Formula & Symmetry & System & Theory & Adsorption energy of intact N$_{2}$ (RPBE) [eV] \\
\hline
orthorhombic Ti$_{2}$NbAl & #63 & (110) surface & RPBE & -2.58 \\